Simulation summary

transition-state theory with Eckart tunneling on ωB97M-V//ωB97X-D3(BJ) run on homogeneous gas reaction RhCl3 + CH3 → RhCl2 + CH3Cl (abstraction route) (remark: not checked against measurements; in ωB97M-V at 300 °C it's limited by collisions, so only an upper bound; a ground state's spin is unsure; needs a change of spin, so may be far slower; overstated, as the saddle lies below the reactants) finished: log10 of the reaction probability per collision (100 °C, doublet path, high-pressure limit) = 0.0, log10 of the reaction probability per collision (200 °C, doublet path, high-pressure limit) = 0.0, log10 of the reaction probability per collision (300 °C, doublet path, high-pressure limit) = 0.0, log10 of the reaction probability per collision (400 °C, doublet path, high-pressure limit) = 0.0
transition-state theory with Eckart tunneling on ωB97M-V//ωB97X-D3(BJ) (ωB97X-V for some structures) run on the gas-phase reaction MoOF4 + Si(OH)(OSiH3)3 → Mo(OSi(OSiH3)3)(OH)F4, second reactant: a molecular model of a lone silanol; surface modeled: silica (remark: not checked against measurements) finished: log10 of the per-collision reaction probability at 100 °C in the high-pressure limit = -18.4, log10 of the per-collision reaction probability at 200 °C in the high-pressure limit = -16.1, log10 of the per-collision reaction probability at 300 °C in the high-pressure limit = -14.5, log10 of the per-collision reaction probability at 400 °C in the high-pressure limit = -13.4
transition-state theory with Eckart tunneling on ωB97M-V//ωB97X-D3(BJ) run on gas-phase ligand-exchange reaction BBr3 + Al(CH3)3 → BBr2CH3 + Al(CH3)2Br (remark: not checked against measurements; overstated, as the saddle lies below the reactants) finished: log10 of the per-collision reaction probability at 100 °C in the high-pressure limit = -6.1, log10 of the per-collision reaction probability at 200 °C in the high-pressure limit = -6.0, log10 of the per-collision reaction probability at 300 °C in the high-pressure limit = -5.8, log10 of the per-collision reaction probability at 400 °C in the high-pressure limit = -5.7
transition-state theory with Eckart tunneling on ωB97M-V//ωB97X-D3(BJ) run on gas-phase silylation reaction MoO2Br2 + SiHCl3 → MoO2(SiCl3)Br + HBr (remark: not checked against measurements) finished: log10 of the per-collision reaction probability at 100 °C in the high-pressure limit = -29.5, log10 of the per-collision reaction probability at 200 °C in the high-pressure limit = -24.3, log10 of the per-collision reaction probability at 300 °C in the high-pressure limit = -20.9, log10 of the per-collision reaction probability at 400 °C in the high-pressure limit = -18.5
transition-state theory with Eckart tunneling on ωB97M-V//ωB97X-D3(BJ) run on the gas-phase reaction MoO2Br2 + C6H5OH → MoO2(OC6H5)Br + HBr, second reactant: a molecular model of a phenolic hydroxyl; surface modeled: an oxidised carbon mask, or a resist (remark: not checked against measurements) finished: log10 of the per-collision reaction probability at 100 °C in the high-pressure limit = -12.5, log10 of the per-collision reaction probability at 200 °C in the high-pressure limit = -11.2, log10 of the per-collision reaction probability at 300 °C in the high-pressure limit = -10.3, log10 of the per-collision reaction probability at 400 °C in the high-pressure limit = -9.7
transition-state theory with Eckart tunneling on ωB97M-V//ωB97X-D3(BJ) run on gas-phase silylation reaction SiCl(CH3)3 + Si2H6 → CH3Si(CH3)2SiH3 + SiH3Cl (remark: not checked against measurements) finished: log10 of the per-collision reaction probability at 100 °C in the high-pressure limit = -42.5, log10 of the per-collision reaction probability at 200 °C in the high-pressure limit = -34.7, log10 of the per-collision reaction probability at 300 °C in the high-pressure limit = -29.6, log10 of the per-collision reaction probability at 400 °C in the high-pressure limit = -26.0
transition-state theory on HSE06-D3(BJ)//r2SCAN+rVV10 run on amorphous Al2O3 with 7.2 OH per nm², reaction [C4H9O3P]H* + Hf(NMe2)4 → [C4H9O3P]Hf(NMe2)3* + HNMe2 (Hf(NMe2)4 = tetrakis(dimethylamido)hafnium) at a full inhibitor layer of butylphosphonic acid (bound by BuPO3H2 + OH* → PC4H10O3* + H2O; 5.4 per nm²), less one molecule per cell,, 1.11 nm² cell, gas at 10 Pa (remark: not checked against measurements; an upper limit; one patch of a glass that a learned potential made; the reference layer relaxed to a lower form; the slab has a lower form; with estimated vibrations) finished: log10 γ (γ = reaction probability per collision) at 250 °C = 0.0
transition-state theory with Eckart tunneling on ωB97M-V//ωB97X-D3(BJ) run on gas-phase ligand exchange MoH2Cp2 + Zn(C2H5)2 → MoH(C2H5)Cp2 + ZnH(C2H5) (remark: not checked against measurements; part of the path wasn't followed, so the barrier may be higher) finished: log10 of the per-collision reaction probability at 100 °C in the high-pressure limit = -28.9, log10 of the per-collision reaction probability at 200 °C in the high-pressure limit = -24.2, log10 of the per-collision reaction probability at 300 °C in the high-pressure limit = -21.2, log10 of the per-collision reaction probability at 400 °C in the high-pressure limit = -19.0
transition-state theory with Eckart tunneling on ωB97M-V//ωB97X-D3(BJ) run on gas-phase ligand-exchange reaction IrCl(CO)3 + Zn(C2H5)2 → Ir(C2H5)(CO)3 + Zn(C2H5)Cl (remark: not checked against measurements; overstated, as the saddle lies below the reactants) finished: log10 of the per-collision reaction probability at 100 °C in the high-pressure limit = -5.1, log10 of the per-collision reaction probability at 200 °C in the high-pressure limit = -5.4, log10 of the per-collision reaction probability at 300 °C in the high-pressure limit = -5.7, log10 of the per-collision reaction probability at 400 °C in the high-pressure limit = -5.8
transition-state theory on rev-vdW-DF2//r2SCAN+rVV10 run on clean TiSi2(001) with the C54 structure, reaction MoCp2H2 → MoH(C5H5)2* + H* (MoCp2H2 = bis(cyclopentadienyl)dihydridomolybdenum), at a gas pressure of 10 Pa, in a 1.57 nm² simulation cell (remark: this method missed its lab check on sticking probabilities; a higher saddle may lie on the way; the slab has a lower form) finished: log10 γ (γ = reaction probability per collision) at 250 °C = 0.0
transition-state theory on rev-vdW-DF2//r2SCAN+rVV10 run on clean Mo(110), reaction GaCl3 → Ga* + Cl* + Cl* + Cl* (in which further bonds part too), at a gas pressure of 10 Pa, in a 1.12 nm² simulation cell (remark: this method missed its lab check on sticking probabilities; a lower, reacted state exists; an upper limit; no saddle was found) finished: log10 γ (γ = reaction probability per collision) at 250 °C = 0.0
transition-state theory with Eckart tunneling on ωB97M-V//ωB97X-D3(BJ) run on gas-phase oxidative addition of NH3 to Ni(PF3)3 to form NiH(NH2)(PF3)3 (remark: this method missed its lab check on rates; needs a change of spin, so may be far slower; may be far slower at low pressure; a path in another spin may be far faster) finished: log10 of the fraction of collisions that react via the triplet pathway at 100 °C in the high-pressure limit = -41.0, log10 of the fraction of collisions that react via the triplet pathway at 200 °C in the high-pressure limit = -33.1, log10 of the fraction of collisions that react via the triplet pathway at 300 °C in the high-pressure limit = -27.9, log10 of the fraction of collisions that react via the triplet pathway at 400 °C in the high-pressure limit = -24.2
transition-state theory with Eckart tunneling on ωB97M-V//ωB97X-D3(BJ) run on reaction of WCl5 with HCOOH to form W(HCOO)Cl4 and HCl in the gas phase (remark: this method missed its lab check on rates; strong spin-orbit coupling is left out) finished: log10 of the per-collision reaction probability at 100 °C in the high-pressure limit = -4.6, log10 of the per-collision reaction probability at 200 °C in the high-pressure limit = -4.5, log10 of the per-collision reaction probability at 300 °C in the high-pressure limit = -4.5, log10 of the per-collision reaction probability at 400 °C in the high-pressure limit = -4.4
transition-state theory on rev-vdW-DF2//r2SCAN+rVV10 run on clean W(110), reaction Mo(CO)6 → Mo(CO)5* + CO* at a full inhibitor layer of 2,2,6,6-tetramethyl-3,5-heptanedione (enol) (bound by Hthd → C11H19O2* + ½ H2; 1.3 per nm²), less one molecule per cell,, at a gas pressure of 10 Pa, in a 1.48 nm² simulation cell (remark: not checked against measurements; an upper limit; with estimated vibrations) finished: log10 γ (γ = reaction probability per collision) at 250 °C = 0.0
transition-state theory with Eckart tunneling on ωB97M-V//ωB97X-D3(BJ) run on gas-phase oxidative addition of HCl to RuCl2(CO)2 to form RuHCl3(CO)2 (remark: this method missed its lab check on rates; may be far slower at low pressure) finished: log10 of the per-collision reaction probability at 100 °C in the high-pressure limit = -13.7, log10 of the per-collision reaction probability at 200 °C in the high-pressure limit = -11.6, log10 of the per-collision reaction probability at 300 °C in the high-pressure limit = -10.2, log10 of the per-collision reaction probability at 400 °C in the high-pressure limit = -9.2
transition-state theory with Eckart tunneling on ωB97M-V//ωB97X-D3(BJ) run on gas-phase reaction MoOF4 + Si(OH)(OSiH3)3 → MoO(OH)F3 + SiF(OSiH3)3, second reactant: a molecular model of a lone silanol; surface modeled: silica (remark: not checked against measurements) finished: log10 of the per-collision reaction probability at 100 °C in the high-pressure limit = -9.2, log10 of the per-collision reaction probability at 200 °C in the high-pressure limit = -8.9, log10 of the per-collision reaction probability at 300 °C in the high-pressure limit = -8.6, log10 of the per-collision reaction probability at 400 °C in the high-pressure limit = -8.4